CdRhCo2C (cadmium rhodium cobalt carbide) in P4/mmm
functional: mBEEF
remark: doubtful: it includes the strain energy of another functional's geometry
formation energy: 0.1 eV atom⁻¹

Fe2Co3Ge (iron cobalt germanide) in C2/m
functional: r²SCAN
remark: doubtful: it includes the strain energy of another functional's geometry
formation energy: -0.1 eV atom⁻¹